CH2C(C)O* dissociation to CHC(C)O* + H* at the (110) surface of molybdenum
functional: RPBE//rev-vdW-DF2
remark: not checked against measurements
reaction energy with each species adsorbed separately: 0.22 eV

dehydrogenation of H2O* to OH* by adsorbed N,N'-dimethylacetamidinate to form the adsorbed amidine on Ru(0001), HMe-amd: N,N'-dimethylacetamidine, Me-amd: N,N'-dimethylacetamidinate
functional: RPBE//rev-vdW-DF2
remark: not checked against measurements
reaction energy with each species adsorbed separately: 0.14 eV